Calculated properties

r²SCAN on HSE06 geometries predicts that a Hf-site vacancy paired with a W-on-Hf substitution in monoclinic HfO₂ (charge -3, spin 1/2, about C1 symmetry, nucleus: O with 1 W at 1.96 Å and 2 Hf at 2.09 to 2.15 Å, 1.96 Å from the atom with the most spin) (remark: in a test radical the isotropic part was over 25% off the all-electron value) has an isotropic ¹⁷O hyperfine coupling a of -4.54 MHz and an axial ¹⁷O hyperfine coupling b (A∥ = a + 2b) of -5.42 MHz.
PBEsol on HSE06 geometries predicts that an Ir-on-Zr substitution in monoclinic ZrO₂ (charge +2, spin 3/2, about C1 symmetry, nucleus: O with 1 Ir at 1.87 Å and 2 Zr at 2.18 to 2.25 Å, 1.87 Å from the atom with the most spin) has an isotropic ¹⁷O hyperfine coupling a of -4.50 MHz, an axial ¹⁷O hyperfine coupling b (A∥ = a + 2b) of 7.33 MHz, a quadrupole coupling eQVzz/h of ¹⁷O of -4.62 MHz and a net spin on the atom (in its Voronoi cell) of 0.281 electrons.